With HSE06, on the structure from r2SCAN+U, we obtain for Rh₁₁VO₁₈ [P3, #143] an optical dielectric constant of 8.52. With r2SCANh, we obtain for Mg2Ga2(CN2)5 [P-1] an optical dielectric constant of 3.63, a wavenumber of the lowest optical phonon at the Γ point of 119 1/cm and a maximum phonon frequency ω_max at Γ (with NAC) of 2316 1/cm. Calculations on MgAl₂GeN₄ [Pmn2₁, #31] with r2SCAN yield an optical dielectric constant of 4.41, a wavenumber of the lowest optical phonon at the Γ point of 180 1/cm and a maximum phonon frequency ω_max at Γ (with NAC) of 878 1/cm. With HSEsol, we obtain for Hg₂GaSCl₂ [C2/m, #12] an optical dielectric constant of 4.47, a wavenumber of the lowest optical phonon at the Γ point of 18 1/cm and a maximum phonon frequency ω_max at Γ (with NAC) of 386 1/cm. With HSE06+D3, we obtain for Al2SiTe [I-42d] an optical dielectric constant of 9.38, a wavenumber of the lowest optical phonon at the Γ point of 75 1/cm and a maximum phonon frequency ω_max at Γ (with NAC) of 511 1/cm. With r2SCAN, we obtain for La₆O₈(O₂) [P-31m, #162] an optical dielectric constant of 4.33, a wavenumber of the lowest optical phonon at the Γ point of -106 1/cm and a maximum phonon frequency ω_max at Γ (with NAC) of 981 1/cm. With r2SCANh, we obtain for Tl₂BaO₄ [I4/m, #87] an optical dielectric constant of 3.92, a wavenumber of the lowest optical phonon at the Γ point of 23 1/cm and a maximum phonon frequency ω_max at Γ (with NAC) of 640 1/cm. With r2SCANh, we obtain for cubic GaP an optical dielectric constant of 8.88, a wavenumber of the lowest optical phonon at the Γ point of 364 1/cm and a maximum phonon frequency ω_max at Γ (with NAC) of 403 1/cm. When GaP (F-43m) is measured, the electronic permittivity is 9.1 (cubic). With HSE06, we obtain for Sb₄B₂O₉ [Pmmn, #59] an optical dielectric constant of 2.70, a wavenumber of the lowest optical phonon at the Γ point of -22 1/cm and a maximum phonon frequency ω_max at Γ (with NAC) of 1460 1/cm. With HSE06, we obtain for Na3Li3Lu4O9 [R3m] an optical dielectric constant of 3.20, a wavenumber of the lowest optical phonon at the Γ point of 19 1/cm and a maximum phonon frequency ω_max at Γ (with NAC) of 854 1/cm. With HSE06, we obtain for Bi₂Si₂O₇ [Fd-3m, #227] an optical dielectric constant of 4.99, a wavenumber of the lowest optical phonon at the Γ point of -67 1/cm and a maximum phonon frequency ω_max at Γ (with NAC) of 726 1/cm. Calculations on CaTi₃O₇ [C2/c, #15] with r2SCANh yield an optical dielectric constant of 5.21, a wavenumber of the lowest optical phonon at the Γ point of -122 1/cm and a maximum phonon frequency ω_max at Γ (with NAC) of 883 1/cm.